Computed values

r2SCAN+D4 run on CaHOF (space group R3m) finished: calculated band gap E_g = 5.50 eV
AM05 run on BaPtSn3 (space group I4mm) finished: calculated band gap E_g = 0.00 eV
evGW0@r2SCAN run on NaLiCdSnS3Se (space group P1) finished: calculated band gap E_g = 3.21 eV
LDA run on MoI6 (space group R-3), at p = 8 GPa finished: calculated band gap E_g = 0.00 eV
HSE06 run on HgInBr (space group F-43m), lattice parameters set to HgInI values finished: calculated band gap E_g = 1.95 eV
PBEsol run on Be2CdSe3 (space group Cc) finished: calculated band gap E_g = 2.32 eV
LC-ωPBE run on Sr4Sb2O (space group I4mm) finished: calculated band gap E_g = 5.78 eV
MS-PBEl run on Ti3S2Se3Te (space group P3m1) finished: calculated band gap E_g = 0.00 eV